DFT results

crystal; space group; system; method; Bader charge of He [e]; Bader volume of He [Å³]
WC; P6̄m2; He hopping between interstitial positions, highest saddle point for 3D diffusion, He coordinated by 1 C and 2 W, host C displaced from lattice sites; DFT (r2SCAN); -0.10; 3.2